Calculated properties

shorted MIM capacitor with a wurtzite AlN(0001) dielectric and W(110) electrodes, 8 cation planes thick, bcc W strained to fit the film, abrupt single-domain model, polarized from bottom to top, with one N vacancy in the layer of cation plane 3 from the bottom, one per 42 Å², neutral cell, planes counted from the interface that the polarization points away from by r2SCAN+rVV10 (remark: not checked against measurements) => defect-induced Δ(E_band − EF) in cation plane 1 -0.17 eV, defect-induced Δ(E_band − EF) in cation plane 2 -0.87 eV, defect-induced Δ(E_band − EF) in cation plane 3 -1.48 eV, defect-induced Δ(E_band − EF) in cation plane 4 -1.08 eV, defect-induced Δ(E_band − EF) in cation plane 5 -0.81 eV, defect-induced Δ(E_band − EF) in cation plane 6 -0.55 eV
ferroelectric Pca2_1 ZrO2(111) film sandwiched between Ru(0001) electrodes under short-circuit conditions, 6 cation planes thick, hcp Ru strained to fit the film, abrupt single-domain model, polarization counted from cubic fluorite, polarized from bottom to top, with one O vacancy just under cation plane 3 from the bottom (by its place in the cubic fluorite), on a site that is threefold in the bulk, one per 46 Å², neutral cell, planes counted from the interface that the polarization points away from by r2SCAN+rVV10 (remark: not checked against measurements) => defect-induced Δ(E_band − EF) in cation plane 1 -0.31 eV, defect-induced Δ(E_band − EF) in cation plane 2 -0.84 eV, defect-induced Δ(E_band − EF) in cation plane 3 -0.83 eV, defect-induced Δ(E_band − EF) in cation plane 4 -0.67 eV, defect-induced Δ(E_band − EF) in cation plane 5 -0.36 eV, defect-induced Δ(E_band − EF) in cation plane 6 -0.05 eV
wurtzite-phase AlN(0001) film with top and bottom RhAl(110) electrodes shorted together, 8 cation planes thick, CsCl-type RhAl strained to fit the film, abrupt single-domain model, polarized from bottom to top, with one N moved from the film's outermost layer into the electrode at the bottom interface, one per 83 Å², neutral cell, planes counted from the interface that the polarization points away from by r2SCAN+rVV10 (remark: not checked against measurements; the electrode is strained by up to 6.4%; an electrode reconstructed) => defect-induced Δ(E_band − EF) in cation plane 1 -0.05 eV, defect-induced Δ(E_band − EF) in cation plane 2 0.01 eV, defect-induced Δ(E_band − EF) in cation plane 3 0.01 eV, defect-induced Δ(E_band − EF) in cation plane 4 0.01 eV, defect-induced Δ(E_band − EF) in cation plane 5 0.01 eV, defect-induced Δ(E_band − EF) in cation plane 6 0.02 eV
(001)-oriented polar orthorhombic Hf0.5Zr0.5O2 (space group Pca2_1) between short-circuited titanium-terminated TiN(111) electrodes, 8 cation planes thick, ordered alloy, rock-salt TiN strained to fit the film, abrupt single-domain model, polarization counted from cubic fluorite, polarized from bottom to top, with one added O atom between cation planes 4 and 5 from the bottom, one per 79 Å², neutral cell, planes counted from the interface that the polarization points away from by r2SCAN+rVV10 (remark: not checked against measurements; the added atom left the layer that it was put in; the film became distorted at an interface) => defect-induced Δ(E_band − EF) in cation plane 1 0.00 eV, defect-induced Δ(E_band − EF) in cation plane 2 0.03 eV, defect-induced Δ(E_band − EF) in cation plane 3 0.05 eV, defect-induced Δ(E_band − EF) in cation plane 4 0.06 eV, defect-induced Δ(E_band − EF) in cation plane 5 0.05 eV, defect-induced Δ(E_band − EF) in cation plane 6 -0.02 eV